DFT results

| formula | symmetry | system | theory | surface energy σ [J/m^2] |
|---|---|---|---|---|
| Ti3Te4 | C2/m | (110) surface, 10.7 Å film | LDA | 0.91 |